First-principles data

InLa2Pd2(100) surface in No. 127, 3.9 Å thin film by HSE -> calculated electronic band gap 0.00 eV
B2Fe4Nb, (100)-cut slab, roughly 8 angstroms thick, using the ordered phase's crystallographic axes, outermost iron atoms replaced by osmium by PBEsol+DMFT -> calculated electronic band gap 0.00 eV